Calculated properties

According to DFT-r2SCAN, Ca2 S3 Sc1 [P$\bar{3}$m1] has an absorption cross section per particle volume (C$_{abs}$/V) for a small sphere immersed in water, 400 to 700 nm of 7.5 μm²/μm³ and an absorption cross section per particle volume (C$_{abs}$/V) for a small sphere immersed in water, 700 to 1350 nm of 24 μm²/μm³.
At the r2SCAN+rVV10 level, K1 Na1 Np1 Se3 [P2$_1$/m] shows a Np-projected spin moment magnitude from a calculation with spin-orbit coupling of 2.83 Bohr magnetons.
At the DFT-r2SCAN level, Bi4 Pt1 Rh3 [P2/m] shows a Rh–Bi nearest-neighbor distance of 2.76 Å and a Rh–Pt nearest-neighbor distance of 2.83 Å.
According to DFT-r2SCAN, Al2 B28 Ga1 [P1] has a per-atom electron population of the occupied B(2p) states of 2.4 and an occupied B 2p band centre relative to E$_F$ of -5.36 eV.
At the r2SCAN+rVV10 shifted to the HSE06 gap level, Cl5 Ga1 Hf1 [C2/c] shows a refractive index at 589 nm at 13° to the c axis of 1.95, a n (λ = 589 nm, E at 36° to a) of 2.07 and a refractive index along the b axis at 589 nm of 2.08.
At the DFT-r2SCAN level, double perovskite LiPr$_2$RuO$_6$ shows a Ru–O nearest-neighbor distance of 1.95 Å, a Li–O nearest-neighbor distance of 2.06 Å and a Pr–O nearest-neighbor distance of 2.39 Å.
At the r2SCAN+rVV10 level, Rb2CeAcSe4 [P2/m] shows an electron effective mass along [010] of 11 m_e and an effective mass of electrons along the crystallographic a axis of 38 m_e.
At the DFT-r2SCAN level, In1 Ru5 Sc4 [P4/mmm] shows a resistivity × MFP, worst axis of 16.7 ×10⁻¹⁶ Ω m².
At the DFT-r2SCAN level, Cr1 Ga1 Ru1 Ti1 [F$\bar{4}$3m] shows a C$_{11}$ of 281 GPa, a C$_{12}$ of 131 GPa and a C$_{44}$ of 125 GPa.
According to r2SCAN with spin–orbit coupling, C$_{11}$H$_8$N$_4$ [P2$_1$/m] has a r2SCAN E$_g$ w/ SOC of 1.15 eV.
According to r2SCAN with spin–orbit coupling, C2 Na1 O6 Rh1 [R$\bar{3}$] has a spin splitting ΔE$_{VB}$ of 0.00 meV, a spin-splitting parameter α of the valence band of 0.00 eV Å, a conduction-band spin splitting Δ$_c$ of 0.00 meV and a conduction-band spin-splitting coefficient α of 0.00 eV Å.
At the DFT-r2SCAN level, Mn1 Se2 Zr6 [P$\bar{6}$2m] shows an average Zr Bader charge of 0.83 e, an average Mn Bader charge of -1.74 e and an average Se Bader charge of -1.63 e.
At the DFT-r2SCAN level, Ca1 Co2 In9 [P6/mmm] shows a per-atom electron population of the occupied Co(3d) states of 8.0, an occupied Co 3d band centre relative to E$_F$ of -1.61 eV, a per-atom electron population of the occupied In(5s) states of 1.1, an occupied In 5s band centre relative to E$_F$ of -5.70 eV, a per-atom electron population of the occupied In(5p) states of 2.1 and an occupied In 5p band centre relative to E$_F$ of -3.56 eV.
At the r2SCAN+rVV10 level, C11H21NO4 [P21] shows a ratio of bulk modulus to shear modulus of 1.73, a longitudinal sound velocity v$_L$ of 4.10 km/s, a transverse sound velocity of 2.35 km/s, a mean sound velocity v$_m$ of 2.61 km/s, a Debye temperature of 393 K and a minimum lattice thermal conductivity of 1.3 W m⁻¹ K⁻¹.
At the r2SCAN shifted to the HSE06 gap level, Cs(NH3)NH2 [Pnma] shows an E$_{onset}$ (direct absorption, α = 1/μm) of 3.73 eV, a calculated E$_{onset}$ − E$_g$ of 0.11 eV, an E$_{onset}$ (direct absorption, α = 10/μm) of 5.53 eV, an optical absorption coefficient for vertical transitions at a wavelength of 589 nm of 0.00 per μm and a η$_{max}$ of an ideal 0.5 μm thick solar cell (direct transitions only) of 0.4 %.
At the DFT-r2SCAN level, Au4 Si2 Sr3 [C2/m] shows a C$_{44}$ of 24.9 GPa, a C$_{55}$ of 30.6 GPa, a C$_{66}$ of 23.6 GPa, a C$_{15}$ of -13.6 GPa, a C$_{25}$ of -12.7 GPa and a C$_{35}$ of -15.5 GPa.
According to DFT-r2SCAN, Ru1 Sb1 Y1 [Pnma] has an ε$_2$^inter(3 eV) of 12 and an ε$_2$^inter(5 eV) of 9.5.
At the r2SCAN+rVV10 level, Ag1 As2 Cs4 Cu1 [C2/m] shows a bulk elastic modulus of 20 GPa.
At the DFT-r2SCAN level, Cu2 Rh1 Zn4 [Cmmm] shows a L* (CIELAB colour) of 86, a redness (a*) of 0.00, a b* of 6 and a CIELAB chroma C* of 6.
At the r2SCAN+U level, Cr1 Ga2 O6 V1 [R3] shows an average Bader volume of Ga of 7.2 Å3, an average Bader volume of Cr of 7.7 Å3, an average Bader volume of V of 7.8 Å3 and an average Bader volume of O of 11.4 Å3.
According to DFT-r2SCAN, Ag1 Al14 Zn1 [Amm2] has a modulus of rigidity of 34.9 GPa, an E of 93.0 GPa, a negative ratio of transverse to axial strain of 0.33, a ρ of 3.58 g/cc, a bulk modulus of elasticity of 91.9 GPa and an elastic anisotropy index Aᵁ of 0.10.
At the DFT-r2SCAN level, K2AgCl2F2 [Cmce] shows an average volume per atom of 22.0 Å3/atom.
At the r2SCAN+rVV10 level, Bi1 Cs2 Tl1 [P2$_1$/m] shows an average volume per atom of 49.7 Å3/atom.
According to DFT-r2SCAN, Mo3 Ta1 [P2$_1$/m] has an absorption cross section per particle volume (C$_{abs}$/V) for a small sphere immersed in water, 400 to 700 nm of 9.9 μm²/μm³ and an absorption cross section per particle volume (C$_{abs}$/V) for a small sphere immersed in water, 700 to 1350 nm of 3.8 μm²/μm³.